Ti2AlN (P63/mmc), Ga on Ti's site | RPBE on r2SCAN geometries (remark: not checked against measurements) | solution energy of Ga relative to bulk Ga and bulk Ti: 3.01 eV
Ti5Si3 (P6_3/mcm), one Br atom captured by the Ti monovacancy, lowest-energy Ti site, Br coordinated by 5 Ti and 3 Si, vacancy formation energy included, Br from HBr with H2 released, Ti referenced to the pure element | RPBE on rescaled r2SCAN geometries (remark: not checked against measurements) | energy of solution ΔE_sol (ZPE not included): 3.06 eV | solution energy including r2SCAN zero-point energy: 3.07 eV
Ni3Si (Pm-3m), substitutional Al impurity at the Ni site (Al_Ni) | PBEsol on r2SCAN geometries (remark: not checked against measurements) | solution energy of Al relative to bulk Al and bulk Ni: -0.38 eV
AlMo3 (Pm-3n), substitutional La impurity at the Al site (La_Al), rich limits from the elemental reference phases or the onset of spontaneous vacancy formation, neglecting secondary compound phases | RPBE on r2SCAN geometries (remark: not checked against measurements) | La impurity formation energy in the Mo-rich limit, referenced to bulk La: 4.37 eV | La impurity formation energy in the Al-rich limit, referenced to bulk La: 5.29 eV
Nb4N3 (I4/mmm), substitutional Re impurity at the Nb site (Re_Nb), most stable of the symmetry-inequivalent sites | RPBE on r2SCAN geometries (remark: not checked against measurements) | solution energy of Re relative to bulk Re and bulk Nb: 2.09 eV
TiC (Fm-3m), Ge on C's site | DFT-r2SCAN (remark: not checked against measurements) | defect formation energy of dissolved Ge, carbon chemical potential from diamond, Ge from its bulk: 3.76 eV
Ti3SiC2 (P63/mmc), interstitial H, most stable site, H taken from H2 gas | RPBE on rescaled r2SCAN geometries (remark: not checked against measurements) | energy of solution ΔE_sol (ZPE not included): 0.53 eV | solution energy including r2SCAN zero-point energy: 0.52 eV
MoSi2 (I4/mmm), F interstitial (F_i), F at its most stable position, relative to F2 gas | r2SCAN+rVV10 on rescaled r2SCAN geometries (remark: not checked against measurements) | energy of solution ΔE_sol (ZPE not included): 2.32 eV | solution energy including r2SCAN zero-point energy: 2.36 eV
single interstitial Ni atom in a-MgAl2O4, net charge +1, Fermi energy at midgap, cell average over ground-state sites | PBEsol on r2SCAN geometries (remark: not checked against measurements; a learned potential made the glass) | insertion energy relative to bulk Ni: 1.90 eV | solution energy referenced to the isolated Ni atom: -3.56 eV
RuSi (Pm-3m), substitutional Sn impurity at the Ru site (Sn_Ru), rich limits from the elemental reference phases or the onset of spontaneous vacancy formation, neglecting secondary compound phases | DFT-r2SCAN (remark: not checked against measurements; may not be converged with the cell's size) | Sn impurity formation energy in the Ru-rich limit, referenced to bulk Sn: 5.32 eV | Sn impurity formation energy in the Si-rich limit, referenced to bulk Sn: 5.05 eV
NiAl (Pm-3m), Bi on Ni's site, rich limits set by the pure elements or spontaneous vacancies, ignoring other compounds | DFT-r2SCAN (remark: not checked against measurements; may not be converged with the cell's size) | Bi impurity formation energy in the Ni-rich limit, referenced to bulk Bi: 5.68 eV | Bi impurity formation energy in the Al-rich limit, referenced to bulk Bi: 4.62 eV
single interstitial Zn atom in a-La2O3, net charge +1, Fermi energy at midgap, cell average over ground-state sites | DD-PBE0 on r2SCAN geometries (remark: not checked against measurements; a learned potential made the glass; charge or spin leaves the guest in some cells; the glass settled further in some cells) | solution energy referenced to the isolated Zn atom: -0.67 eV
V2N (P-31m), substitutional Rh impurity at the N site (Rh_N), most stable of the symmetry-inequivalent sites | optB86b-vdW on r2SCAN geometries (remark: not checked against measurements) | dissolution energy of Rh with bulk Rh and N2 as reference states: 6.29 eV
IrSi (Pnma), substitutional Ga impurity at the Ir site (Ga_Ir) | optB86b-vdW on r2SCAN geometries (remark: not checked against measurements) | solution energy of Ga relative to bulk Ga and bulk Ir: 1.02 eV
TiSi (Pnma), substitutional Cu impurity at the Si site (Cu_Si) | DFT-r2SCAN (remark: not checked against measurements) | solution energy of Cu relative to bulk Cu and bulk Si: 1.28 eV
CoSi2 (Fm-3m), one F atom captured by the Co monovacancy, F coordination: 2 Si, incl. E_f(V_Co) vs. elemental Co, F source: F2 gas | DFT-r2SCAN (remark: not checked against measurements) | energy of solution ΔE_sol (ZPE not included): 0.12 eV | ZPE-corrected solution energy: 0.14 eV